## NaLiTe2 (P63/mmc), -1.5% biaxial strain in the (0001) plane
PBEsol results
average volume per atom: 26.7 Å³/atom

## orthorhombic FeCoNi₂ (Pmmm), (001) in-plane biaxial strain of -3%
SevenNet-l3i5 (machine-learned potential) results
average volume per atom: 10.6 Å³/atom